- ZnAl (P4/nmm, No. 129), neutral Al vacancy, 32-atom simulation cell: optB88-vdW (remark: doubtful) density of states within about 0.4 eV of the Fermi energy 0.351 states/eV per atom